r2SCAN+rVV10 predicts that the (103) surface of ZnGeSb2 (Pmma) has a surface energy of 0.67 J/m².

r²SCAN gives the (10-13) surface of V3W2B4C3 (P-6m2) a surface energy of 2.83 J/m².